First-principles data

| crystal | space group | case | functional | remark | Sn self-force constant (same in all directions) [eV/Å²] |
|---|---|---|---|---|---|
| zinc-blende GaSb | F-43m | Sn on Sb's site, charge -1 | GGA-PBEsol | the host's gap nearly or wholly closes in this functional | 9.6 |